With r2SCAN+U, we obtain for Eu2MnSi2O7 (space group P-421m) an rms thermal displacement of O atoms parallel to c at 298 K of 0.092 Å and an O RMS displacement ⊥ c at 298 K of 0.112 Å. Calculations on kröhnkite-type Na2Cd(SeO4)2·2H2O with r2SCAN yield a root-mean-square displacement of oxygen atoms along a at 298 K of 0.132 Å, a u_rms(O) along b at 298 K of 0.139 Å and an rms thermal displacement of O atoms parallel to c at 298 K of 0.140 Å. Calculations on rhombohedral Ce(HCO2)3 (space group R3m, no. 160) with r2SCAN+U yield an rms thermal displacement of O atoms parallel to c at 298 K of 0.107 Å and an O RMS displacement ⊥ c at 298 K of 0.128 Å. Calculations on lautite (AsCuS) with r2SCAN yield a root-mean-square displacement of copper atoms along a at 298 K of 0.108 Å, a u_rms(Cu) along b at 298 K of 0.120 Å, an rms thermal displacement of Cu atoms parallel to c at 298 K of 0.115 Å, a root-mean-square displacement of arsenic atoms along a at 298 K of 0.087 Å, a u_rms(As) along b at 298 K of 0.095 Å and an rms thermal displacement of As atoms parallel to c at 298 K of 0.091 Å. Calculations on tetragonal P2Sr3 (space group I-42d, no. 122) with r2SCAN+rVV10 yield an rms thermal displacement of Sr atoms parallel to c at 298 K of 0.108 Å, a Sr RMS displacement ⊥ c at 298 K of 0.110 Å, an rms thermal displacement of P atoms parallel to c at 298 K of 0.104 Å and a P RMS displacement ⊥ c at 298 K of 0.108 Å. Calculations on tetragonal AgCa2F8La (space group I4/mmm, no. 139) with r2SCAN yield an rms thermal displacement of Ag atoms parallel to c at 298 K of 0.107 Å, an Ag RMS displacement ⊥ c at 298 K of 0.106 Å, an rms thermal displacement of Ca atoms parallel to c at 298 K of 0.088 Å, a Ca RMS displacement ⊥ c at 298 K of 0.087 Å, an rms thermal displacement of La atoms parallel to c at 298 K of 0.073 Å and a La RMS displacement ⊥ c at 298 K of 0.083 Å. Calculations on rhombohedral FeO12P3TiZn (space group R3c, no. 161) with r2SCAN+U yield an rms thermal displacement of P atoms parallel to c at 298 K of 0.077 Å, a P RMS displacement ⊥ c at 298 K of 0.064 Å, an rms thermal displacement of O atoms parallel to c at 298 K of 0.099 Å and an O RMS displacement ⊥ c at 298 K of 0.098 Å. Calculations on tetragonal AgInMg2Se4 (space group I-42m, no. 121) with r2SCAN+rVV10 yield an rms thermal displacement of Se atoms parallel to c at 298 K of 0.129 Å and a Se RMS displacement ⊥ c at 298 K of 0.125 Å.